First-principles data

rev-vdW-DF2//r2SCAN+rVV10 run on α-cristobalite SiO2(101) with single silanols (one OH per surface Si) at 4.9 per nm², reaction Ge-O-H* + Hf(NMe2)4 → Ge-O-Hf(NMe2)3* + HNMe2 (next cycle's ligand exchange; following O-H* + GeCl4 → O-GeCl3* + HCl and then O-GeCl3* + H2O → O-GeCl2(OH)* + HCl and then O-GeCl2(OH)* + H2O → O-GeCl(OH)2* + HCl and then O-GeCl(OH)2* + H2O → O-Ge(OH)3* + HCl; the grafted Ge is bonded to one O of the surface), 1.63 nm² cell (remark: not checked against measurements) finished: adsorption energy before reaction (negative if bound) = -1.37 eV, overall reaction energy at the best site found, separated reactants to separated products = -1.29 eV, reaction energy from separated reactants to adsorbed products, before desorption = -1.19 eV
HSE06-D3(BJ)//r2SCAN+rVV10 with a CCSD(T) cluster correction run on Cl-terminated Si(001)-(2×1) with rebonded SB steps, reaction H(g) + Cl* → HCl(g) (abstraction by a radical) at a surface Si atom that is rebonded to a step, 4.73 nm² cell (remark: not checked against measurements) finished: adsorption energy before reaction (negative if bound) = -0.03 eV, E_rxn (separated products vs. separated reactants) = -0.38 eV, reaction energy from separated reactants to adsorbed products, before desorption = -0.52 eV, desorption energy E_des (gaseous product) = 0.14 eV